First-principles data

crystal; symmetry; system; functional; remark; result
fluorite-type cobalt disilicide; Fm-3m, cubic; diffusion of Si-site B via Si vacancies, path: the lowest for long-range travel; r2SCAN; "a rival form or path lies close; not checked against measurements"; "lowest principal value of the elastic dipole difference, saddle point minus orientation-averaged ground state (positive = expansive) -3.7 eV; intermediate principal component of the activation elastic dipole, saddle point minus orientation-averaged ground state (positive if it expands the crystal) -1.2 eV; maximum eigenvalue of the elastic dipole difference P_saddle − ⟨Pgs⟩, with ⟨ ⟩ the average over orientations (positive = expansive) 14.8 eV"
layered hexagonal AlN alloyed with Zn and Si (8.33% and 8.33% of the cation sublattice, respectively), flat layers imposed; -; 0 GPa, Al40Zn4Si4N48 quasirandom supercell, single configuration; r2SCAN+rVV10; not checked against measurements; ΔE relative to wurtzite 257.3 meV per formula unit
the gas-phase dissociation SiMe(SH)⁻ → Si(SH) + CH3⁻; -; -; ωB97M-V//ωB97X-D3(BJ); not checked against measurements; ΔE_diss(0 K) 3.54 eV
Mo (110), bare; -; "MoCl5 adsorbed on a full inhibitor layer of HCOOH (bound by HCOOH → CHO2* + ½ H2; 7.2 per nm²), less one molecule per cell,, surface cell area 1.54 nm², p = 10 Pa"; transition-state theory on r2SCAN+rVV10; "not checked against measurements; with estimated vibrations"; log10 of the fractional coverage of physisorbed or chemisorbed intact molecules in equilibrium with the gas at 400 °C, not counting reactions 0.0
cubic rhodium aluminide; Pm-3m, cubic; diffusion of interstitial F; r2SCAN+rVV10 on rescaled r2SCAN geometries; not checked against measurements; "Em (3D diffusion, without ZPE) 0.62 eV; migration energy Em for three-dimensional diffusion including r2SCAN ZPE 0.61 eV"
rearranged form of amorphous Si3N4 with F and NH, after replacing 0.9 N per nm² by 3 F each; -; reaction N(surface) + 3/2 F2(g) → 3 F(surface) + 1/2 N2(g), 1.16 nm² cell; r2SCAN+rVV10; "not checked against measurements; its edge-sharing tetrahedra may be unusually reactive; one patch of a glass that a learned potential made"; average reaction energy from zero to this coverage -12.23 eV
Co (0001), bare; -; "reaction [C4H9S]* + HfCl4 → Cl* + [C4H9S]HfCl3 at a full inhibitor layer of butanethiol (bound by BuSH → C4H9S* + ½ H2; 6.1 per nm²), 1.47 nm² periodic slab model"; r2SCAN+rVV10; "an inhibitor lifts off the surface, over an unknown barrier; an unconfirmed saddle"; "Bader charge on the reacting Co atom in the transition state 0.19 e; Bader charge on the reacting S atom in the transition state -0.54 e; Bader charge on the reacting Hf atom in the transition state 2.30 e; Bader charge on the reacting Cl atom in the transition state -0.65 e"
bare Ru(0001); -; "reaction HfCp(NMe2)3 → C11H22HfN3* + H* (by C-H scission; HfCp(NMe2)3 = (cyclopentadienyl)tris(dimethylamido)hafnium) at a full inhibitor layer of pyridine (bound by pyridine → pyridine*; 2.5 per nm²), 1.57 nm² cell, gas at 10 Pa"; transition-state theory on rev-vdW-DF2//r2SCAN+rVV10; "not checked against measurements; a product has no bond to the surface, and might desorb; an unconfirmed saddle; assumes that the H is carried off; with estimated vibrations"; "log10 of the net rate per site in s⁻¹ at 150 °C, ignoring competing reactions -8.4; log10 of the net rate per site in s⁻¹ at 250 °C, ignoring competing reactions -8.1; log10 of the net rate per site in s⁻¹ at 350 °C, ignoring competing reactions -7.9"